hybrid DFT (HSE06) run on Cl2Rb in I4/mmm, biaxial ε_∥ = +1.5%, (110) plane (remark: doubtful) finished: harmonic average of the effective mass of holes over crystal directions = 1.875 m0
r2SCAN+D3(BJ) run on C4H15B11Br6Si in P-1 (remark: doubtful: the cell isn't fully relaxed) finished: harmonic average of the effective mass of holes over crystal directions = 2.377 m0
DFT (r2SCAN) run on Zn3Se2Te in I-4m2, +3% uniaxial strain along [100], other dimensions held finished: harmonic average of the effective mass of holes over crystal directions = 0.261 m0, 50th-percentile optical transition energy = 5.361 eV, E(ε) − E(0) = 6.608 meV per atom, uniaxial stress (tension positive) = 2.893 GPa
DFT (LDA) run on C4F6 in R-3m, at 1.5 GPa (remark: doubtful) finished: harmonic average of the effective mass of holes over crystal directions = 5.672 m0
DFT (PBEsol) run on lanthanum oxyorthosilicate in C2/c, biaxial ε_∥ = -3%, (001) plane (remark: doubtful) finished: harmonic average of the effective mass of holes over crystal directions = 2.607 m0
DFT (PBEsol) run on In4GaScP6 in Pmm2 finished: harmonic average of the effective mass of holes over crystal directions = 0.316 m0
vdW-DF run on As2S2Se in R3m, with the lattice vectors of Sb2S2Se finished: harmonic average of the effective mass of holes over crystal directions = 1.595 m0
DFT (PBEsol) run on CdPb3SSe3 in Imm2, uniaxial strain ε = -1% along [100] finished: harmonic average of the effective mass of holes over crystal directions = 0.223 m0
DFT (r2SCAN) run on Ba3O5Sn in P-43m, with the lattice vectors of Ba3GeO5 (remark: doubtful) finished: harmonic average of the effective mass of holes over crystal directions = 1.061 m0
DFT (r2SCAN) run on KZn4As3 in P4/mmm finished: harmonic average of the effective mass of holes over crystal directions = 0.540 m0
DFT (LDA) run on Rh4Sb4SeS3 in R3, +3% biaxial strain in the (0001) plane finished: harmonic average of the effective mass of holes over crystal directions = 0.407 m0
DFT (PBEsol) run on orthorhombic barium indate, uniaxial strain ε = -1% along [010] (remark: doubtful) finished: harmonic average of the effective mass of holes over crystal directions = 0.697 m0
DFT (LDA) run on Al4GaNP4 in Imm2, uniaxial strain ε = +2% along [001] finished: harmonic average of the effective mass of holes over crystal directions = 0.417 m0
mBJ run on BeMg2SeTe2 in Imm2 finished: harmonic average of the effective mass of holes over crystal directions = 0.749 m0
PBEsol+D3 run on Ge2K2Se5 in P21/c (remark: doubtful) finished: harmonic average of the effective mass of holes over crystal directions = 4.598 m0
mBJ+SOC run on cubic silver tantalate finished: harmonic average of the effective mass of holes over crystal directions = 1.872 m0
r2SCAN+D3(BJ) run on sulphuryl chloride in Fdd2 (remark: doubtful: it relaxed to a cell whose proportions differ from the given one's by over 8%) finished: harmonic average of the effective mass of holes over crystal directions = 5.319 m0
DFT (r2SCAN) run on Ca3HfO7Ti in I4mm finished: harmonic average of the effective mass of holes over crystal directions = 1.355 m0
DFT (r2SCAN) run on AsBi2Mg6N in Fm-3m finished: harmonic average of the effective mass of holes over crystal directions = 0.109 m0
rev-vdW-DF2 run on Hf2SSe5Sn in P3m1, biaxial ε_∥ = -1%, (0001) plane (remark: doubtful: the gap is so narrow that the bands may be inverted) finished: harmonic average of the effective mass of holes over crystal directions = 0.268 m0
TASK run on SSe2 in C2 (remark: doubtful) finished: harmonic average of the effective mass of holes over crystal directions = 0.504 m0
mBJ run on InO3Si in P-31m finished: harmonic average of the effective mass of holes over crystal directions = 1.294 m0
r2SCAN+D3(BJ) run on C10H6Br6N2O2 in P-1 (remark: doubtful) finished: harmonic average of the effective mass of holes over crystal directions = 2.511 m0
PBEsol+U run on BaCs2Te4Zn2 in C2/m finished: harmonic average of the effective mass of holes over crystal directions = 0.615 m0